We ran r2SCAN shifted to the HSE06 gap + SOC on monoclinic SrBiBS₄ in C2/m, monoclinic and found that its RI (long-wavelength limit) is 2.64, its optical dielectric constant is 6.98, its refractive index at 589 nm is 2.98, its birefringence Δn at long wavelengths is 0.457, its birefringence at 589 nm is 0.777 and its E_onset (direct absorption, α = 1/μm) is 2.39 eV. When orthorhombic Y₃Ni₄P₄ in Immm, orthorhombic is calculated with r2SCAN meta-GGA, the interband part of Im ε(ω) at a photon energy of 3 eV is 9.6 and the interband part of Im ε(ω) at a photon energy of 5 eV is 8.1. When monoclinic YCu₂Br₆ in C2/c, monoclinic is calculated with r2SCAN+U+rVV10, the electric field gradient (EFG) Vzz at yttrium nuclei is -2.00 ×10²¹ V/m², the quadrupole asymmetry parameter for yttrium is 0.81, the electric field gradient (EFG) Vzz at copper nuclei is -5.08 ×10²¹ V/m², the quadrupole asymmetry parameter for copper is 0.75, the magnitude of the Cu quadrupole coupling constant is 27.0 MHz and the highest Cu NQR frequency is 14.7 MHz. We ran r2SCAN meta-GGA on tetragonal Pd₇AgSb₂ in I4/mmm, tetragonal and found that its electric field gradient (EFG) Vzz at silver nuclei is 0.57 ×10²¹ V/m², its quadrupole asymmetry parameter for silver is 0.00, its electric field gradient (EFG) Vzz at antimony nuclei is -7.96 ×10²¹ V/m², its quadrupole asymmetry parameter for antimony is 0.00, its magnitude of the Sb quadrupole coupling constant is 104 MHz and its highest Sb NQR frequency is 31.3 MHz. When hexagonal Zr₃Ta₂Ga₃ in P6₃/mcm, hexagonal is calculated with r2SCAN meta-GGA, the formation energy is -0.5 eV per atom. We ran r2SCAN meta-GGA on orthorhombic CrRh in Pmma, orthorhombic and found that its reflectivity for light of wavelength 450 nm is 62 %, its reflectivity for light of wavelength 550 nm is 60 %, its reflectivity for light of wavelength 633 nm is 64 % and its reflectivity for light of wavelength 650 nm is 65 %. When monoclinic Zr₂IrPd in P2₁/m, monoclinic is calculated with r2SCAN meta-GGA, the DOS at EF with SOC is 0.71 per eV per atom. We ran r2SCAN+U on trigonal NaTlNiF₆ in P3̄1c, trigonal and found that its formation energy relative to the convex hull is 32 meV/atom, its crystallographic density Dx is 5.36 g/cm³ and its ΔHf (incl. SOC) is -2.316 eV per atom. We ran r2SCAN+rVV10 on C6H5NO5S in P-1 and found that its H–O nearest-neighbor distance is 1.00 angstrom, its H–N nearest-neighbor distance is 1.03 angstrom, its C–H nearest-neighbor distance is 1.08 angstrom, its C–O nearest-neighbor distance is 1.21 angstrom, its C–N nearest-neighbor distance is 1.34 angstrom and its shortest C–C distance is 1.38 angstrom. We ran r2SCAN meta-GGA on Li2Tl(CO3)(PO4) in P21/m and found that its n-type DOS effective mass is 0.79 m₀, its conduction-band effective DOS at room temperature is 1.8e+19 cm⁻³, its ΔE to next CB is 0.61 eV, its mh* is 11 m₀, its mdh* is 11 m₀ and its effective valence band density of states (300 K) is 9.5e+20 cm⁻³. We ran r2SCAN meta-GGA on hexagonal RbClF₂ in P6₃/mmc, hexagonal and found that its cell volume per atom is 26 Å3/atom. When rhombohedral La₃Rh₈Au in R3̄m, rhombohedral is calculated with r2SCAN meta-GGA, the La 5d PDOS at EF (states/eV/La atom) is 0.30, the La 4f PDOS at EF (states/eV/La atom) is 0.049, the Rh 4d PDOS at EF (states/eV/Rh atom) is 0.78 and the Au 5d PDOS at EF (states/eV/Au atom) is 0.12. We ran r2SCAN meta-GGA on CeOsP2 in R-3m and found that its formation energy is -1.0 eV per atom. When monoclinic Rb₂KVCl₆ in C2/m, monoclinic is calculated with r2SCAN+U+rVV10, the average atomic basin volume of rubidium from Bader analysis is 29.6 Å^3, the average atomic basin volume of potassium from Bader analysis is 19.5 Å^3, the average atomic basin volume of vanadium from Bader analysis is 9.3 Å^3 and the average atomic basin volume of chlorine from Bader analysis is 33.2 Å^3. When C9H14O2 in P21 is calculated with HSE06 hybrid DFT, the computed smallest valence-to-conduction band separation at the same k-point is 5.39 eV and the computed SOC-corrected band gap is 5.25 eV. When tetragonal Cu₄Zn in I4/m, tetragonal is calculated with r2SCAN meta-GGA, the unscreened Drude plasma energy is 9.53 eV, the ħω of the lowest plasmon is 10.51 eV, the plasmonic figure of merit −ε′/ε″ at 633 nm is 5.8, the absorptance averaged over the solar spectrum in the opaque limit is 16 %, the T_vis of a 10 nm film is 52 % and the width of the hyperbolic region is 0.00 eV.